Q: What does r2SCAN give for interstitial C next to interstitial H in diamond cubic Si (space group Fd-3m) (in its lowest form at each charge)?
A: The defect relaxation volume in charge state -1 at EF = E_VBM is 6.2 Å^3, the ΔV_rel (q = -1, EF = EC) is 9.0 Å^3, the minimum dE_f/dε over defect orientations for biaxial tensile strain in the (001) plane, q = -1, EF at the VBM is -139 meV/%, the largest (most positive) strain derivative of the formation energy among defect orientations, (001) biaxial tension, charge state -1, Fermi level at the valence band maximum is 128 meV/%, the lowest slope of formation energy vs. tensile strain among defect orientations, uniaxial stress along [110], charge -1, Fermi level at the valence band maximum is -74 meV/% and the maximum strain derivative of the defect formation energy over orientations, uniaxial tension along [110], charge state -1, Fermi level at the VBM is 105 meV/%.

Task: estimate the rev-vdW-DF2 result for the N2H4* + F* → NH2NH* + HF* step on the (100) surface of TiN with mixed N/Ti termination (remark: this method missed its lab check; freeing the products takes more than this barrier; only an estimate, as no saddle converged; a reactant or product has no intact minimum).
Answer: activation barrier from reactants adsorbed at infinite separation 1.23 eV

Q: What does scalar-relativistic LDA give for the Cl + Ba system (two neutral atoms in free space) (lowest electronic state found, relative to the separate atoms) (remark: not checked against measurements)?
A: The pair potential V(r) at r = 1.2 Å is 79.80 eV, the pair potential V(r) at r = 1.3 Å is 53.68 eV, the pair potential V(r) at r = 1.4 Å is 36.00 eV, the pair potential V(r) at r = 1.5 Å is 23.46 eV, the pair potential V(r) at r = 1.6 Å is 14.74 eV and the pair potential V(r) at r = 1.8 Å is 4.152 eV.

Task: estimate the optB88-vdW//r2SCAN+rVV10 result for the reaction O-H* + Ru(tmm)(CO)3 → O-Ru(CO)3(tmm·H)* (Ru(tmm)(CO)3 = tricarbonyl(trimethylenemethane)ruthenium) at a full inhibitor layer of bis(dimethylamino)dimethylsilane (bound by SiMe2(NMe2)2 + H* → SiC4H12N* + C2H7N; 1.8 per nm²) on amorphous Al2O3 with 7.2 OH/nm² (1.11 nm² cell) (remark: not checked against measurements; one patch of a glass that a learned potential made; the slab has a lower form).
Answer: final-state energy with products adsorbed, relative to reactants at infinite separation 0.47 eV

Task: estimate the rev-vdW-DF2 result for CH2NH2 adsorbate on Ru/Si-terminated RuSi(110) in the CsCl structure (remark: this method missed its lab check).
Answer: ΔEf (vs. CH4(g), NH3(g), H2(g)) 0.63 eV

Task: estimate the PBEsol on rescaled r2SCAN geometries result for a substrate-free layer, 0.42 nm thick, parallel to the (101) plane of IrSi (iridium monosilicide) (space group Pnma) (6 atomic layers, both faces Ir-terminated and cut 0.21 Å above the next Si layer) (remark: this method missed its lab check on elements' work functions; partly reconstructed from the ideal cut).
Answer: work function Φ 5.10 eV

Task: estimate the rev-vdW-DF2 result for PF/MoSi2(10-11) (hexagonal phase, Si termination) (remark: this method missed its lab check).
Answer: ΔEf (vs. HF(g), PH3(g), H2(g)) -1.21 eV

Q: What does PBEsol give for AlN (space group P63mc) (wurtzite structure, in compression along [10-10], other stresses relaxed) (remark: not checked against measurements)?
A: The compressive σ_ideal (Cauchy stress, first peak) is 29.7 GPa and the nominal compressive strain at the stress maximum is 13 %.

Q: What does optB88-vdW//rev-vdW-DF2 give for SiF3N(CH3)2 adsorbed on the (111) facet of CoSi2 with Si as the terminating layer (remark: the same calculation in rev-vdW-DF2 missed its lab check on binding energies)?
A: The harmonic Gibbs free energy of adsorption at 10 Pa and 200 °C is 0.70 eV, the harmonic Gibbs free energy of adsorption at 10 Pa and 300 °C is 0.97 eV and the harmonic Gibbs free energy of adsorption at 10 Pa and 400 °C is 1.23 eV.

Task: estimate the scalar-relativistic CCSD(T) result for an isolated pair of neutral He and Br atoms (lowest electronic state found, relative to the separate atoms) (remark: not checked against measurements).
Answer: pair potential V(r) at r = 0.3 Å 594.5 eV, pair potential V(r) at r = 0.35 Å 420.7 eV, pair potential V(r) at r = 0.4 Å 310.0 eV, pair potential V(r) at r = 0.45 Å 233.7 eV, pair potential V(r) at r = 0.5 Å 177.8 eV and pair potential V(r) at r = 0.6 Å 104.1 eV

Task: estimate the ωB97M-V//ωB97X-D3(BJ) result for gaseous Et2O (name: diethyl ether).
Answer: O(2p) character of the hole left by vertical ionisation 67 %, H(1s) character of the hole left by vertical ionisation 25 %, C(2p) character of the hole left by vertical ionisation 7 % and RMS radius of the vertically ionized orbital 1.4 Å

Task: estimate the HISS + transition-state theory with r2SCAN prefactors result for interstitial H in amorphous In-Ga-O with an In/Ga atomic ratio of 1/5 (remark: a learned potential made the glass; the activation energy is too high, to judge by measurements).
Answer: σEa of the defect diffusion coefficient over samples, charge +1, 100 to 400 °C 0.18 eV

Task: estimate the r2SCAN ΔSCF on r2SCAN+rVV10 geometries result for an N atom (in C7H11HfN; bonded to 2 C and Hf; accepting an H bond from O) of the adsorbed product of the step O-H* + O-Hf(C5H5)(NMe2)2* → (O)2Hf(C5H5)(NMe2)* + HNMe2 (earlier: HfCp(NMe2)3 binds at O-H and loses NMe2 as HNMe2) on amorphous SiO2 with 4.1 OH groups/nm² (coverage 0.69 per nm²) (remark: not checked against measurements; one small patch, and a learned potential made the glass; the surface is metastable, as it has a lower form; the product may have lower forms).
Answer: binding-energy shift of the N 1s photoelectron line from that of N with 2 C and one Hf as bonded neighbours in the gaseous HfCp(NMe2)3 precursor 0.89 eV, initial-state N 1s CLS (ref.: N bonded to 2 C and Hf in gas-phase HfCp(NMe2)3) 1.38 eV and N 1s binding energy shift due to final-state effects (reference: N attached to 2 C and one Hf in an isolated CpHf(NMe2)3 molecule) -0.49 eV

Q: What does ωB97X-D3(BJ) give for the gas-phase ligand-exchange reaction GeCl4 + SiH2I2 → GeCl3I + SiH2ClI?
A: The d(Ge-Cl) for the reacting bond of reactant 1 is 2.11 Å, the MBO of the reacting Ge–Cl bond in reactant 1 is 1.12, the Ge Hirshfeld charge (first reactant) is 0.42 e, the length of the reacting Si–I bond in the second reactant is 2.41 Å, the Mayer bond index for the Si-I bond that reacts in the second reactant is 1.18 and the Hirshfeld partial charge on the Si atom of the second reactant is 0.24 e.

Q: What does scalar-relativistic r2SCAN give for the S + Ar system (two neutral atoms in free space) (lowest electronic state found, the interaction energy over the bare nuclei's repulsion) (remark: not checked against measurements)?
A: The screening function φ(1.6 Å) is 0.00215, the screening function φ(1.8 Å) is 0.00115, the screening function φ(2 Å) is 0.000791, the screening function φ(2.2 Å) is 0.000737, the screening function φ(2.4 Å) is 0.000414 and the screening function φ(2.6 Å) is 0.000211.

Q: What does rev-vdW-DF2 give for atomic phosphorus adsorbed on CoAl(110) exposing both Al and Co atoms (remark: this method missed its lab check)?
A: The reaction energy of formation from gaseous PH3 and gaseous H2 is -1.59 eV.